{"compound": "AgHg2BS4", "space_group": "Pmn2_1, #31", "method": "DFT-r2SCAN", "volume per atom [A^3/atom]": 20.8}
{"compound": "Cu2SiTe2Se", "space_group": "Cmc2_1, #36", "method": "DFT-HSE06", "volume per atom [A^3/atom]": 24.5}
{"compound": "Hf4BN2", "space_group": "Cmcm", "method": "r²SCAN, from the optical spectrum", "free-carrier plasma frequency ωp [eV]": 3.20}
{"compound": "La3InTe6", "space_group": "Cmc2_1, #36", "system": "(021) surface", "method": "r²SCAN+rVV10", "surface energy σ [J m⁻²]": 0.51}
{"compound": "Dy3GaO6", "space_group": "Cmc2_1, #36", "method": "r²SCAN, of the electrons alone, at long wavelengths", "n_max − n_min": 0.038, "n": 1.973}
{"compound": "NdPa2O6", "space_group": "P-3m1, #164", "system": "(01-11) surface", "method": "r²SCAN+rVV10", "surface energy σ [J m⁻²]": 1.15}
{"compound": "Y4Mg3Ir2", "space_group": "P2/m, #10", "method": "DFT (LDA)", "modulus of elasticity in shear [GPa]": 26, "Young's modulus of elasticity [GPa]": 68}
{"compound": "LiPd6Te", "space_group": "Fm-3m, #225", "method": "DFT-r2SCAN", "heat of formation [eV per atom]": -0.24}